Computed values

alpha-Al2O3 (R-3c), Ga on Al's site next to Hf on Al's site, charge -1, atom: O with 2 Al at 1.77 to 1.78 Å and 1 Hf at 2.03 Å, 2.0 Å from the defect | r2SCAN ΔSCF (remark: such values missed their lab check) | O 1s core-level shift relative to the perfect crystal: -1.62 eV | O 1s BE shift due to initial-state effects, relative to the perfect lattice: -1.29 eV | final-state term of the O 1s CLS (referenced to the defect-free bulk): -0.33 eV
aqueous reaction SiF3(CH=CH2) + H2O → CH2(=CH2) + SiF3(OH), solutes in molecular (undissociated) form, 1 M in pure water, implicit solvation only | ωB97M-V/SMD//B3LYP-D4 (remark: checked against only a few measurements) | reaction Gibbs energy ΔrG at 25 °C: -91.5 kJ/mol | electronic energy difference ΔEel (products minus reactants): -78.8 kJ/mol
HfZrO4 (P21), Ag on Zr's site, an ordered alloy | HSE06 | emission bandwidth at 300 K for electron capture by a center of charge -2: 0.67 eV
the reaction Si2Cl6* → SiCl2SiCl3* + Cl* on Ni/Si-terminated NiSi(010) (axes b < a < c) | harmonic transition-state theory on RPBE//rev-vdW-DF2 (remark: DFT didn't follow the whole path) | log10(k_rev/s⁻¹) at 300 °C, per site at unit coverages: -1.2 | log10 γ at 300 °C, γ = reaction probability per gas-surface collision: -17.1
anatase TiO₂, (Al_Ti + Y_Ti) complex, in the q = -2 charge state | r²SCAN (remark: such values missed their lab check, which had only other elements) | initial-state Ti 2p core-level binding-energy shift relative to the perfect crystal (single atom 3.0 Å from the defect center, lower value of the 2 inequivalent sites at that distance): -0.60 eV | Ti 2p BE(defective) − BE(pristine), initial state only, single atom, higher-valued of 2 kinds of site at 3.0 Å from the defect centre: -0.40 eV | initial-state Ti 2p core-level shift (CLS) in binding energy vs. pristine bulk, mean over 2 atoms 4.1 Å from the defect centre: -0.18 eV | initial-state shift in Ti 2p core-electron binding energy (ΔCEBE) from its perfect-crystal value, for a single atom 4.8 Å from the defect center: -0.47 eV
4H-SiC, (Be_Si + Mg_Si) complex, 4H polytype, charge -1, spin 1/2, on the hexagonal site of Si and the hexagonal site of Si, about C1 symmetry, nucleus: Si with 4 C at 1.84 to 1.91 Å, 1.87 Å from the atom with the most spin | PBEsol on HSE06 geometries (remark: may be spin-contaminated) | local spin population from Voronoi analysis: 0.012 electrons
one S atom on free-standing monolayer h-BN with a Stone-Wales defect, the relaxed defect's two sides differ, and one is called the upper | r2SCAN+rVV10 (remark: r2SCAN+rVV10 missed the one such barrier measured; bonds of the sheet break open; new bonds form within the sheet; leaves out a step that changes one of the sheet's bonds; the atom heals the defect; only between two bound sites, not for getting free) | ΔE‡ for passage from above, landing-site reference: 1.71 eV | penetration barrier from the lower side, relative to the initially adsorbed state: 1.71 eV
Cd-doped InAlP₂ (P-4m2, 6.25% of In sites substituted, 6.8×10²⁰ cm⁻³), non-SOC calculation, ordered alloy host at its undoped r2SCAN lattice constants, periodic neutral impurity array | TASK on r2SCAN geometries (remark: not checked against measurements) | band velocity at the Fermi surface normalized to the undoped band's (corrected for the dopant array's band folding): 0.95 | Fermi-surface spectral weight of the unfolded band: 85 % | Cd character of the band at the Fermi surface: 4.7 % | site-projected band weight at the Fermi surface (replaced atom, before doping): 1.0 %
interstitial C at the coincidence interface of Si-terminated NiSi2(111) with O-terminated α-quartz SiO2(0001), one solute atom per 0.88 nm², matched at 7:4 surface cells, rotated by 19.1°, SiO2 strained by 2.4% and 2.4% | r²SCAN (remark: this method missed its lab check; an idealized interface, with no sites tried inside the SiO2; the partner has distorted; the conductor would break within itself first; the bare oxygen-rich face may have a lower form) | free-surface minus interface segregation energy per solute atom (Rice-Wang, negative = embrittling), with the solute on the NiSi₂ fracture surface: -0.18 eV | change in work of separation per unit area, solute on the NiSi₂ fracture surface: -0.03 J m⁻²
2H-CdSe (P6₃mc) doped with Br at 6.25% of the Se sites (1.1×10²¹ Br per cm³), periodic dopant array, charge state q = 0, cell fixed to the undoped r2SCAN+rVV10 lattice, no SOC | LAK on r2SCAN geometries (remark: the same calculation in HSE06 missed its lab check) | optical effective mass for E ∥ c (pure host, rigid bands, equal electron count): 0.451 m₀ | optical mass tensor component normal to c for undoped host bands rigidly filled to the same electron density: 0.482 m₀
gas-phase dissociative ionization e⁻ + MoCl(NMe2) → MoCl + NMe2⁺ (rearranged) + 2 e⁻ | B2GP-PLYP-D3(BJ)//ωB97X-D3(BJ) (remark: not checked against measurements) | thermodynamic threshold (T = 0 K): 8.88 eV
Pd2In (Pnma) | PBEsol + Boltzmann transport (remark: the same calculation in r2SCAN missed its lab check) | ρph along the a axis at 373 K: 32.2 μΩ-cm | ρph along the b axis at 373 K: 13.2 μΩ-cm | phonon-limited electrical resistivity along c at 373 K: 9.14 μΩ-cm | average electrical resistivity over crystal directions at 373 K, phonon scattering only: 13.9 μΩ-cm